Simulation summary

| Crystal | Space group | Method | Result |
|---|---|---|---|
| La4Pd5Pt2 | P2/m, monoclinic | r²SCAN | mean Bader charge on lanthanum atoms 1.56 e; mean Bader charge on palladium atoms -0.78 e; mean Bader charge on platinum atoms -1.19 e |
| Pb8Zr5Ti3O24 | Pm, monoclinic | r²SCAN | mean Bader charge on lead atoms 1.39 e; mean Bader charge on zirconium atoms 2.65 e; mean Bader charge on titanium atoms 2.31 e; mean Bader charge on oxygen atoms -1.31 e |
| LaMgSn | P6_3/mmc, hexagonal | r²SCAN | mean Bader charge on lanthanum atoms 1.17 e; mean Bader charge on magnesium atoms 1.31 e; mean Bader charge on tin atoms -2.47 e |
| LaPtAuSn2 | P4/nmm | r²SCAN | mean Bader charge on lanthanum atoms 1.62 e; mean Bader charge on platinum atoms -1.51 e; mean Bader charge on gold atoms -0.92 e; mean Bader charge on tin atoms 0.40 e |
| SmRhBi | Pnma, orthorhombic | r²SCAN | mean Bader charge on samarium atoms 1.52 e; mean Bader charge on rhodium atoms -1.08 e; mean Bader charge on bismuth atoms -0.44 e |
| NbNiSb | Pnma, orthorhombic | r²SCAN | mean Bader charge on niobium atoms 0.96 e; mean Bader charge on nickel atoms -0.56 e; mean Bader charge on antimony atoms -0.41 e |
| Sr4CoRe2O12 | R-3m, rhombohedral | r2SCAN+U | mean Bader charge on strontium atoms 1.67 e; mean Bader charge on cobalt atoms 1.48 e; mean Bader charge on rhenium atoms 3.09 e; mean Bader charge on oxygen atoms -1.19 e |
| TmNiSi2 | Cmcm | r²SCAN | mean Bader charge on thulium atoms 1.64 e; mean Bader charge on nickel atoms -1.06 e; mean Bader charge on silicon atoms -0.29 e |
| Ba2Ag3Ga | Imm2, orthorhombic | r²SCAN | mean Bader charge on barium atoms 1.26 e; mean Bader charge on silver atoms -0.67 e; mean Bader charge on gallium atoms -0.51 e |
| La2InSn5 | Pbam, orthorhombic | r²SCAN | mean Bader charge on lanthanum atoms 1.33 e; mean Bader charge on indium atoms -0.21 e; mean Bader charge on tin atoms -0.49 e |
| C8H6O2 | P21/c | r2SCAN+rVV10 | mean Bader charge on carbon atoms 0.23 e; mean Bader charge on hydrogen atoms 0.09 e; mean Bader charge on oxygen atoms -1.19 e |
| Na7O2At3 | I4/mmm, tetragonal | r²SCAN | mean Bader charge on sodium atoms 0.84 e; mean Bader charge on oxygen atoms -1.62 e; mean Bader charge on astatine atoms -0.88 e |
| CsY(SeO4)2 | P-3, trigonal | r²SCAN | mean Bader charge on cesium atoms 0.92 e; mean Bader charge on yttrium atoms 2.37 e; mean Bader charge on selenium atoms 3.03 e; mean Bader charge on oxygen atoms -1.17 e |
| HfWMn2 | Fm-3m, cubic | r²SCAN | mean Bader charge on hafnium atoms 1.38 e; mean Bader charge on tungsten atoms -0.32 e; mean Bader charge on manganese atoms -0.53 e |
| TiCoPtIn | F-43m, cubic | r²SCAN | mean Bader charge on titanium atoms 1.48 e; mean Bader charge on cobalt atoms -0.22 e; mean Bader charge on platinum atoms -1.69 e; mean Bader charge on indium atoms 0.43 e |
| K2NpI2Cl4 | I4/mmm, tetragonal | r2SCAN+U | mean Bader charge on potassium atoms 0.90 e; mean Bader charge on neptunium atoms 2.21 e; mean Bader charge on iodine atoms -0.63 e; mean Bader charge on chlorine atoms -0.69 e |